{"formula": "ordered Ga0.6Al0.4As0.2Sb0.8", "sg": "Imm2", "case": "(100) facet, 8.6 Å film", "xc": "HSE06", "conduction band minimum below the vacuum level [eV]": 3.9}
{"formula": "Cd3Se2Te", "sg": "P3m1", "case": "(11-20) surface, 4.4 Å film", "xc": "TPSS", "conduction band minimum below the vacuum level [eV]": 3.5}